Q: What does DFT (r2SCAN) give for ZnCoSc₂ in P4/mmm, No. 123?
A: The interband contribution to ε_2 at 3 eV is 12 and the interband contribution to ε_2 at 5 eV is 8.5.

Q: What does DFT (r2SCAN) give for ZrTaNb in Imma?
A: The average volume per atom is 20 A^3/atom.

Q: What does hybrid DFT (HSE06) give for CdCaRb₂P₂ in Ibam, No. 72?
A: The calculated E_g^dir is 2.04 eV and the calculated band gap with SOC is 1.76 eV.

Q: What does DFT (r2SCAN) give for ZnOsSc₂ in P4/mmm, No. 123?
A: The colour parameter L* is 75, the CIELAB red-green coordinate a* is -3, the b* value is 2 and the chroma C* is 3.

Task: estimate the r²SCAN+U result for RuNiLiNa₃O₆ in C2, No. 5.
Answer: density-of-states mass of conduction electrons 22 m0, conduction-band effective DOS at room temperature 2.6e+21 cm^-3, ΔE to next CB (same spin) 0.47 eV, effective hole mass 8.7 m0, hole density-of-states effective mass 11 m0 and effective density of states in the valence band at room temperature 9.3e+20 cm^-3

Q: What does hybrid DFT (HSE06) give for Bi₂Na₂RbFr₃ in P3m1, No. 156?
A: The calculated E_g^dir is 0.29 eV and the calculated band gap with SOC is 0.00 eV.

Q: What does DFT (r2SCAN) give for Ti₄PN₂ in Cmcm, No. 63?
A: The Ti-3d N(E_F) per eV per Ti atom is 0.93, the P-3p N(E_F) per eV per P atom is 0.078 and the N-2p N(E_F) per eV per N atom is 0.076.

Q: What does DFT (r2SCAN) give for NdRu4P12 in Im-3?
A: The V_zz(Nd) is 0.00 ×10²¹ V/m², the V_zz(Ru) is 7.82 ×10²¹ V/m², the ruthenium electric field gradient (EFG) asymmetry parameter is 0.00, the Ru quadrupolar coupling magnitude is 87.0 MHz, the highest zero-field quadrupole resonance frequency of the Ru nuclei is 26.1 MHz and the V_zz(P) is -5.66 ×10²¹ V/m².

Q: What does DFT (r2SCAN) give for InCo₂Np₂ in P4/mbm, No. 127?
A: The colour parameter L* is 79, the CIELAB red-green coordinate a* is 2, the b* value is 2 and the chroma C* is 3.

Q: What does r²SCAN+rVV10 give for C₄H₁₂N₁₄O₂ in P2₁/c, No. 14?
A: The single-crystal elastic constant C44 is 14.9 GPa, the single-crystal elastic constant C55 is 3.9 GPa, the single-crystal elastic constant C66 is 3.4 GPa, the single-crystal elastic constant C15 is -0.4 GPa, the single-crystal elastic constant C25 is 2.2 GPa and the single-crystal elastic constant C35 is 3.0 GPa.

Task: estimate the DFT (r2SCAN) result for In₄LaBa in F4̄3m, No. 216.
Answer: In 5s orbital occupancy per atom 1.2, occupied In 5s band center relative to the Fermi level -5.38 eV, In 5p orbital occupancy per atom 2.2 and occupied In 5p band center relative to the Fermi level -2.63 eV

Task: estimate the hybrid DFT (HSE06) result for TiAgTlBr₆ in P312, No. 149.
Answer: calculated E_g^dir 1.82 eV, calculated band gap with SOC 1.55 eV and calculated minimum direct band gap with spin-orbit coupling 1.72 eV